Mg₃RhCu₂ (space group P4/mmm, #123), (110) surface plane, 11.1-Å-thick slab by r2SCAN meta-GGA → surface energy per unit area 1.33 J m⁻²